{"formula": "omega-phase titanium", "case": "manganese substitutional (Mn_Ti) (11-fold site), 1/36 substitution", "xc": "DFT-r2SCAN", "a-axis length [Å]": 4.544, "c-axis lattice parameter [Å]": 2.834, "mean distance between the dopant and its 11 nearest neighbours [Å]": 2.799, "relative change in volume per atom [%]": -0.694}
{"formula": "Ca3MgN", "sg": "Pm-3m, cubic", "case": "iron dopant on a magnesium site (Fe_Mg), 1/8 substitution", "xc": "DFT-r2SCAN", "a-axis length [Å]": 4.986, "mean distance between the dopant and its 12 nearest neighbours [Å]": 3.475}
{"formula": "LuMoO6Ra2", "sg": "Fm-3m, cubic", "xc": "DFT-r2SCAN", "a-axis length [Å]": 8.405, "mass density [g cm⁻³]": 9.162, "mean nearest-neighbor separation [Å]": 2.204, "shortest interatomic distance d_min [Å]": 1.982}
{"formula": "NbW4", "sg": "C2/m, monoclinic", "xc": "DFT-r2SCAN", "a-axis length [Å]": 13.15, "unit-cell edge length b [Å]": 4.507, "c-axis lattice parameter [Å]": 2.766, "mass density [g cm⁻³]": 16.94, "mean nearest-neighbor separation [Å]": 2.735, "angle β between the conventional lattice vectors a and c [°]": 98.04}
{"formula": "CsK3Mg2Pb2", "sg": "Pm, monoclinic", "xc": "DFT-r2SCAN", "a-axis length [Å]": 7.105, "unit-cell edge length b [Å]": 6.631, "c-axis lattice parameter [Å]": 7.439}
{"formula": "PtTa2", "sg": "I4/mmm, tetragonal", "xc": "DFT-r2SCAN", "a-axis length [Å]": 2.825, "c-axis lattice parameter [Å]": 12.72, "mass density [g cm⁻³]": 18.22, "mean nearest-neighbor separation [Å]": 2.825, "shortest interatomic distance d_min [Å]": 2.825}
{"formula": "Au3Cu2In3Pd", "sg": "P-62m, hexagonal", "xc": "DFT-r2SCAN", "a-axis length [Å]": 7.628, "c-axis lattice parameter [Å]": 3.084}
{"formula": "HfTiGe2O8", "sg": "Pm", "xc": "DFT-HSE06", "a-axis length [Å]": 4.542, "unit-cell edge length b [Å]": 2.986, "c-axis lattice parameter [Å]": 9.141, "angle β between the conventional lattice vectors a and c [°]": 90.09}
{"formula": "Ti2GeO6", "sg": "P42/mnm", "case": "Sb substituting for Ti, 1 in 8", "xc": "DFT-r2SCAN", "a-axis length [Å]": 4.544, "c-axis lattice parameter [Å]": 8.870, "mean distance between the dopant and its 6 nearest neighbours [Å]": 1.979, "relative change in volume per atom [%]": 1.162}
{"formula": "AlCu2InTe4", "sg": "I-42m, tetragonal", "case": "silver dopant on a copper site (Ag_Cu), 10% Ag-doped", "xc": "DFT-HSE06", "a-axis length [Å]": 6.159, "c-axis lattice parameter [Å]": 12.38, "mean distance between the dopant and its 4 nearest neighbours [Å]": 2.764, "relative change in volume per atom [%]": 1.079}
{"formula": "Br2Cs2I4Nb", "sg": "I4/mmm, tetragonal", "case": "bismuth dopant on a niobium site (Bi_Nb), 1/4 substitution", "xc": "DFT-r2SCAN", "a-axis length [Å]": 8.295, "c-axis lattice parameter [Å]": 11.21, "mean distance between the dopant and its 6 nearest neighbours [Å]": 3.012, "relative change in volume per atom [%]": 2.721}
{"formula": "cubic cuprous nitride", "case": "sulfur dopant on a nitrogen site (S_N), 1/8 substitution", "xc": "DFT-r2SCAN", "a-axis length [Å]": 3.794, "mean distance between the dopant and its 6 nearest neighbours [Å]": 2.370, "relative change in volume per atom [%]": 0.346}